Computed values

AlN (space group F-43m, cubic), cleavage on the (111) plane, cut between atomic planes 1.89 Å apart, with Al outermost on one side and N on the other; r2SCAN meta-GGA (remark: may depend on the slab's thickness); largest atomic magnetic moment (rigidly separated, far apart) 0.47 μB
SrO (space group Fm-3m, cubic), cleavage on the (211) plane, cut between atomic planes 1.05 Å apart, with Sr and O outermost on both sides; r2SCAN meta-GGA; largest atomic magnetic moment (at a rigid opening of 3.6 Å) 0.14 μB; largest atomic magnetic moment (rigidly separated, far apart) 0.38 μB
WC (space group P-6m2, hexagonal), free-standing 0.43 nm diameter [0001] nanowire, 4 atoms per repeat, as W2C2; r2SCAN meta-GGA (remark: partly reconstructed from the ideal cut; a lower magnetic state may have been missed; magnetic here, unlike the bulk, perhaps spuriously; another spin state competes); largest atomic magnetic moment 1.61 μB; lowest atomic magnetic moment (negative if opposed to the largest) -0.91 μB; net sum of the atomic magnetic moments (per 4-atom cell) 1.05 μB
TiC (space group Fm-3m, cubic), cleavage on the (111) plane, cut between atomic planes 1.25 Å apart, with C outermost on one side and Ti on the other; r2SCAN meta-GGA (remark: r2SCAN probably overstates the clean faces' magnetism); largest atomic magnetic moment (at a rigid opening of 1.9 Å) 0.58 μB
Ir (space group Fm-3m), cleavage through a sheet of Mn on Ir sites in the (111) plane, 3.91 Mn per nm² or 1 per 4 primitive cells of the plane, neutral cell, cut between atomic planes 2.22 Å apart; r2SCAN meta-GGA; largest atomic magnetic moment (at a rigid opening of 0.25 Å) 3.67 μB; largest atomic magnetic moment (at a rigid opening of 0.45 Å) 3.72 μB; largest atomic magnetic moment (at a rigid opening of 0.65 Å) 3.76 μB; largest atomic magnetic moment (at a rigid opening of 0.9 Å) 3.77 μB; largest atomic magnetic moment (at a rigid opening of 1.4 Å) 3.78 μB; largest atomic magnetic moment (at a rigid opening of 2.2 Å) 3.78 μB
NbP (space group I41md), free-standing 0.66 nm thick (112) film, 6 atomic layers, unlike faces with the top one Nb-terminated, with 3.4 N atoms/nm² adsorbed in an ordered layer on the top face; r2SCAN meta-GGA (remark: magnetic here, unlike the bulk, perhaps spuriously; functionals differ widely on its moments); largest atomic magnetic moment 0.22 μB; lowest atomic magnetic moment (negative if opposed to the largest) -0.11 μB; net sum of the atomic magnetic moments (per 13-atom cell) 0.04 μB
Ta2Si (space group I4/mcm, tetragonal), free-standing 0.64 nm diameter [001] nanowire, 10 atoms per repeat, as Ta6Si4; r2SCAN meta-GGA (remark: magnetic here, unlike the bulk, perhaps spuriously; functionals differ widely on its moments); largest atomic magnetic moment 0.18 μB; lowest atomic magnetic moment (negative if opposed to the largest) -0.18 μB; net sum of the atomic magnetic moments (per 10-atom cell) 0.00 μB
Cu (space group Fm-3m, cubic), cleavage through a sheet of Mo on Cu sites in the (100) plane, 3.92 Mo per nm² or 1 per 4 primitive cells of the plane, neutral cell, cut between atomic planes 1.79 Å apart; r2SCAN meta-GGA; largest atomic magnetic moment (rigidly separated, far apart) 1.96 μB
Ti (space group P63/mmc), free-standing 1.39 nm thick (0001) film, 6 atomic layers; RPBE on rescaled r2SCAN geometries (remark: functionals differ widely on its moments); largest atomic magnetic moment 0.70 μB; lowest atomic magnetic moment (negative if opposed to the largest) -0.15 μB; net sum of the atomic magnetic moments (per 6-atom cell) 1.14 μB